Simulation summary

## SnGeSi<sub>4</sub>O<sub>12</sub> (C2)
LDA results
electron effective mass: 0.91 m₀

## W<sub>2</sub>Se<sub>3</sub>Te, sheet
GLLB-SC results
electron effective mass: 0.34 m₀

## Zn3CdS2Se2 (Pm)
GGA-PBE results
electron effective mass: 0.11 m₀

## gallium(II) sulfide (GaS) (P6<sub>3</sub>mc), sheet, 2L
RPBE+D3 results
electron effective mass: 0.55 m₀

## lanthanum yttrium tantalum oxide (La<sub>3</sub>Y<sub>3</sub>Ta<sub>2</sub>O<sub>14</sub>) (Pm)
GGA-PBEsol results
remark: doubtful
electron effective mass: 1.56 m₀

## MgZnSe2 (R3m)
LDA results
electron effective mass: 0.11 m₀

## Sn<sub>4</sub>Se<sub>7</sub>S (R3m)
GGA-PBE results
electron effective mass: 0.35 m₀

## MnCs<sub>2</sub>H<sub>3</sub>F<sub>3</sub> (Fmm2)
GGA-PBE results
electron effective mass: 2.16 m₀

## CdBi2O6 (Pmn21)
r²SCAN results
electron effective mass: 0.38 m₀

## GeHfSn<sub>2</sub>O<sub>8</sub> (P-4m2)
GGA-PBEsol results
electron effective mass: 0.70 m₀

## indium gallium phosphide (In<sub>2</sub>GaP<sub>3</sub>) (Cmc2<sub>1</sub>)
LDA results
electron effective mass: 0.07 m₀

## MoSTe, sheet
GGA-PBEsol results
electron effective mass: 0.64 m₀

## MgCdIn4O8 (F-43m)
GGA-PBE results
electron effective mass: 0.18 m₀

## KH<sub>2</sub>P (P2<sub>1</sub>/m)
GGA-PBEsol results
electron effective mass: 0.36 m₀

## SnTiSe<sub>4</sub>O<sub>12</sub> (P-1)
GGA-PBEsol results
electron effective mass: 2.27 m₀

## SnGe2Sb6Se6Te6, sheet
GGA-PBE results
electron effective mass: 0.10 m₀

## Zn<sub>2</sub>Mg<sub>2</sub>Br<sub>3</sub>Cl<sub>5</sub> (P1)
LDA results
electron effective mass: 0.36 m₀

## Sc2TiSiO7 (Cm)
revTPSS results
remark: doubtful
electron effective mass: 3.62 m₀

## yttrium tantalum niobium oxide (Y<sub>2</sub>TaNbO<sub>8</sub>) (P1)
LDA results
electron effective mass: 1.41 m₀

## Sn<sub>3</sub>GeSi<sub>2</sub>N<sub>8</sub> (Pm)
GGA-PBEsol results
electron effective mass: 0.24 m₀

## MgZnGa4O8 (F-43m)
PBE+D3 results
electron effective mass: 0.26 m₀

## Tl<sub>2</sub>SeS (Ima2)
optB86b-vdW results
electron effective mass: 0.25 m₀

## scandium indium nitride (Sc<sub>5</sub>InN<sub>6</sub>) (C2/m)
GGA-PBE results
electron effective mass: 0.32 m₀

## AgLi<sub>3</sub>C<sub>2</sub>O<sub>6</sub> (P1)
GGA-PBEsol results
electron effective mass: 1.17 m₀